First-principles data

Formula & Space group & Case & Method & Remark & Result \\
\hline
bare GaN(10-10) & - & reaction PH3(g) → PH2* + H* (dissociative adsorption; PH2 goes to the Ga atom and H to the N atom) at two top atoms that face each other across a trough (bare Ga and bare N), 1.32 nm² slab cell & ωB97M-V//r²SCAN+rVV10 & not checked against measurements & energy of adsorption before reaction, with negative values for bound states -0.99 eV; overall reaction energy, from the separated reactants to the product -1.89 eV \\
4H-SiC & P63mc & Cl on C's site next to Sc on Si's site, in its lowest form at each charge & DD-r²SCAN & not checked against measurements & (+/0) CTL above the VBM 2.85 eV; pressure dependence of the (+1/0) level above E$_V$, d(E$_T$ − E$_V$)/dP 8 meV/GPa; rate of change with pressure of E$_C$ − E$_T$ for the (+1/0) level -5 meV/GPa \\
reaction Co(tmeda)Cl2* → CoCl2* + tmeda* on Si-terminated CoSi2(111) precovered with 6.1 I per nm² & - & 1.49 nm² cell, tmeda: tetramethylethylenediamine & r²SCAN+rVV10//rev-vdW-DF2 & the same calculation in rev-vdW-DF2 missed its lab check on clean surfaces' barriers; the layer rearranges into a higher form than its reference, and a lower one may exist; the search may have missed a lower arrangement of the layer; getting through the layer probably has a higher barrier; it binds differently on the clean surface; the top lies below the separated reactants or products & ΔE$_{TS}$ relative to the clean surface (gas-phase reference for both) 1.30 eV \\
diamond cubic Si & Fd-3m & Au on Si's site next to Se on Si's site, charge +1, spin 1, about C3v symmetry, nucleus: Si with 4 Si at 2.35 to 2.36 Å, 7.71 Å from the atom with the most spin, mean of 6 alike & HSE & the ground state is unsure; the isotropic part lacks core polarization & Fermi-contact hyperfine coupling a for silicon-29 -3.55 MHz; ²⁹Si anisotropic hyperfine parameter b (with A∥ = a + 2b) -1.04 MHz \\
monoclinic hafnium oxide & No. 14 & F–Ba defect pair (F$_\text{i}$–Ba$_\text{Hf}$), lowest formation energy configuration for each q & HSE & it may have changed its form; not checked against measurements & CTL (-1/-3) referenced to the valence band edge, -2% in-plane biaxial strain on (001) 2.114 eV \\
antipolar orthorhombic (Pbca) Hf0.5Zr0.5O2 with Ba on 3.12% of the cation sites and Ta on 6.25% of the cation sites & - & stress-free, one quasi-random Zr15Hf14Ta2BaO64 cell & HSE06 on r²SCAN+rVV10 geometries & not checked against measurements & calculated energy band gap (counting any defect levels) 4.85 eV \\
manganese interstitial in amorphous Al$_2$O$_3$ & - & charge state 0, averaged over the lowest-energy site in each cell & r²SCAN & a learned potential made the glass; an electronic state is unsure & Bader charge of Mn 0.51 e; total magnetisation 4.5 μB \\
wurtzite ZnO & P63mc & Ag on Zn's site next to N on O's site, charge -1, spin 1/2, about C3v symmetry, nucleus: Zn with 1 N at 1.92 Å and 3 O at 1.99 to 2.02 Å, 1.92 Å from the atom with the most spin, mean of 3 alike & r²SCAN on HSE06 geometries & the isotropic part lacks core polarization & ⁶⁷Zn Fermi contact parameter a -20.4 MHz; Zn-67 anisotropic HFCC A$_{dip}$ (A∥ = A$_{iso}$ + 2A_dip) -2.18 MHz \\